DFT results

GaSe, sheet by HSE06@PBE => IP 6.3 eV